{"formula": "AlSb", "sg": "F-43m, No. 216", "case": "primary knock-on antimony atom, bonded to 4 Al, 144-atom cell at 0 K, kicked about 3° off [-1-1-1], 3° from pointing at a bonded neighbour, on a line that passes 0.1 Å from the Al atom 2.7 Å ahead, one trajectory after a recoil of 10.9 eV", "xc": "r2SCAN molecular dynamics", "kinetic energy of the struck atom (at 76.98 fs) [eV]": 0.40, "kinetic energy of the struck atom (at 113.46 fs) [eV]": 0.09, "kinetic energy of the struck atom (at 170.18 fs) [eV]": 0.04, "kinetic energy of the struck atom (at 257.84 fs) [eV]": 0.15, "kinetic energy of the struck atom (at 384.45 fs) [eV]": 1.23, "kinetic energy of the struck atom (at 574.37 fs) [eV]": 0.01}